Computed values

With r2SCAN meta-GGA, we obtain for Hg3In3As2PSe3 [Cm] (+3% biaxial strain in the (010) plane) a frequency of the lowest Γ-point optical mode (negative values denote imaginary frequencies) of 27.42 cm-1.
With r2SCAN meta-GGA, we obtain for VO2 [Fm-3m] (remark: doubtful) a frequency of the lowest Γ-point optical mode (negative values denote imaginary frequencies) of -126.6 cm-1.